Simulation summary

According to r2SCAN + transition-state theory with r2SCAN vibrations, the Lu vacancy on Al/Lu-terminated L12 Al3Lu(100) (ideal cut, lowest-energy termination) (remark: this method missed its lab check on pure metals' adatoms; uses lower magnetic states in which it wasn't relaxed; an unusually large prefactor, for which the harmonic approximation is untested) has a log10 of the defect diffusion coefficient in cm²/s at 300 °C of -22.1, a log10 of the surface diffusion coefficient for mass transport times layer thickness, δD_s in cm³/s, at 100 °C for the stoichiometric crystal of -49.5, a log10 of the surface diffusion coefficient for mass transport times layer thickness, δD_s in cm³/s, at 300 °C for the stoichiometric crystal of -34.6 and a log10 of the surface diffusion coefficient for mass transport times layer thickness, δD_s in cm³/s, at 400 °C for the stoichiometric crystal of -30.5.

At the PBEsol + transition-state theory with r2SCAN vibrations level, the Si vacancy on Pd-terminated Fe2P-type Pd2Si(10-11) (ideal cut, lowest-energy termination) (remark: the same calculation in r2SCAN missed its lab check on pure metals' adatoms; the vibrations may not be converged with the k-points; a lower path may exist; a lower form of the defect may exist; the crystal distorts easily, so it may depend on the cell; may be far off, as the crystal is nearly unstable) shows a log10 of the defect diffusivity perpendicular to [010] in cm²/s at 300 °C of -16.5, a log10 of the surface-layer thickness–diffusivity product for mass transport (δD, cm^3 s^-1), 100 °C, across [010], at exact stoichiometry of -38.5, a log10 of the surface-layer thickness–diffusivity product for mass transport (δD, cm^3 s^-1), 300 °C, across [010], at exact stoichiometry of -28.1 and a log10 of the surface-layer thickness–diffusivity product for mass transport (δD, cm^3 s^-1), 400 °C, across [010], at exact stoichiometry of -25.2.

At the PBEsol + transition-state theory with r2SCAN vibrations level, V_Pt–V_Al complex in Al$_{3}$Pt$_{2}$ [P$\bar{3}$m1, #164] (remark: the same calculation in r2SCAN missed its lab check on diffusion in compounds; a lower path may exist; an unusually large prefactor, for which the harmonic approximation is untested) shows a log10 D$_{d}$ ∥ c (defect diffusivity in cm²/s, T = 300 °C) of -18.8.

According to r2SCAN + transition-state theory with r2SCAN vibrations, the Al vacancy on Al-terminated D023 Al3Zr(112) (ideal cut, lowest-energy termination) (remark: this method missed its lab check on pure metals' adatoms; may include the magnetism of the slab's underside) has a decimal logarithm of the defect diffusivity in cm²/s for surface migration along [$\bar{1}$10] at 300 °C of -6.7, a log10 of the surface mass-transport diffusivity δD (cm³/s) at 100 °C along [$\bar{1}$10], stoichiometric crystal of -34.1, a log10 of the surface mass-transport diffusivity δD (cm³/s) at 300 °C along [$\bar{1}$10], stoichiometric crystal of -25.4 and a log10 of the surface mass-transport diffusivity δD (cm³/s) at 400 °C along [$\bar{1}$10], stoichiometric crystal of -23.0.